| Crystal | Space group | System | Theory | Remark | Surface energy per unit area [J/m2] |
|---|---|---|---|---|---|
| intermetallic Pt3AgCu8 | C2/m | (001) surface plane, thickness t = 19.2 Å | PBEsol | doubtful: the cells may differ in a second way, such as a distortion that only some of them made, so their differences needn't come from the stated change | 1.76 |
| intermetallic Ag4CuIn | P3m1 | (11-20) surface plane, thickness t = 4.4 Å | MACE-MPA-0 (machine-learned potential) | - | 0.67 |